Calculated properties

We ran HSE06@PBE on a (110) surface slab of cadmium(II) selenide (~9 Å thick) and found that its calculated direct gap Eg,dir is 2.051 eV.

When SnHf3O8 [C2/m, no. 12] is calculated with PBE, the length of lattice vector a is 9.709 Å, the lattice parameter b is 6.459 Å, the c-axis lattice parameter is 4.856 Å, the mass per unit volume is 8.530 g cm⁻³, the average distance from each atom to its closest neighbor is 2.092 Å and the average nearest-neighbor distance around Sn (CN = 6) is 2.099 Å.